Calculated properties

* KV2Br3Cl3 (space group Cm): SevenNet-0 (machine-learned potential) average volume per atom 30.0 Å³/atom
* MgTi$_{2}$O$_{4}$ (space group Cmcm): HSE06 average volume per atom 9.7 Å³/atom
* Cs$_{3}$RbAg$_{2}$PAs (space group Pm): MACE-MPA-0 (machine-learned potential) average volume per atom 35.7 Å³/atom
* Sc$_{3}$RuCo$_{2}$Sn$_{3}$ (space group P$\bar{6}$2m): PET-OMat-S (machine-learned potential) average volume per atom 18.1 Å³/atom
* AgCdPS$_{4}$ (space group C2): PET-MAD-S 1.6 (machine-learned potential) average volume per atom 24.5 Å³/atom
* Sr$_{2}$AlGeAs (space group P2$_{1}$/m): PBEsol average volume per atom 28.7 Å³/atom
* Li$_{3}$Hg$_{2}$In$_{3}$SeS$_{7}$ (space group P1): r²SCAN average volume per atom 24.0 Å³/atom
* KRbNbBr$_{2}$I$_{4}$ (space group C2): PET-OMAD-S (machine-learned potential) average volume per atom 36.0 Å³/atom